Calculated properties

Q: What does DFT-LDA give for intermetallic ZrIrHg (No. 63)?
A: The bulk elastic modulus is 185 GPa.

Task: estimate the r2SCAN+rVV10 result for 1T-ZrS2 (P-3m1).
Answer: density ρ 3.76 g/cm3, energy relative to competing phases -55 meV/atom and cohesive energy 5.84 eV per atom
In experiments on it, the density is 3.87 g/cm³ (C6 (CdI2 type), 298 K) and the cohesive energy is 5.98 eV per atom (heats of formation).

Q: What does r²SCAN give for helium in an interstitial position (Heᵢ) in U₃GeSi₄ (No. 38)?
A: The binding energy of a single interstitial He atom is -1.27 eV, the relaxation volume Ω_rel of an interstitial helium atom is 6.1 Å3 and the M_tot(host cell + one He atom) − M_tot(host cell) is 0.07 μ_B.

Q: What does r2SCAN+rVV10 give for the (212) surface of Mg3In2Sn3As8 (P-42m) (remark: perhaps lowered by a distortion)?
A: The surface energy γ is 0.76 J/m2.

Q: What does r2SCAN+rVV10 give for the (0 1 2) facet of Cs₂AgVS₄ (cesium silver vanadium sulfide) (No. 70)?
A: The surface energy γ is 0.27 J/m2.

Q: What does r2SCANh give for Zn₁₅PdTe₁₅ (zinc palladium telluride) (No. 31)?
A: The computed electronic band gap is 1.70 eV.

Q: What does G0W0@r2SCAN give for NaTlF₄ (sodium thallium fluoride) (No. 123)?
A: The computed G0W0 band gap is 5.12 eV.

Q: What does r²SCAN give for a neutral N vacancy in Al38VN39 (P31m) (N-rich)?
A: The defect formation energy is 4.74 eV.

Task: estimate the r²SCAN result for ordered RbMg₀.₅Cd₀.₅F₃ (No. 123).
Answer: ion-clamped dielectric constant (r²SCAN) 2.22

Q: What does r²SCAN give for GaTaO₄ (gallium tantalum oxide) (No. 109)?
A: The formation energy is -2.65 eV per atom.

Task: estimate the r2SCAN+rVV10 result for Sc3TaN4 (Cmmm).
Answer: net magnetic moment μ 0.00 μB per atom

Task: estimate the r²SCAN result for intermetallic Au₂TiAl (No. 225).
Answer: modulus of elasticity in shear 28 GPa and tensile modulus 81 GPa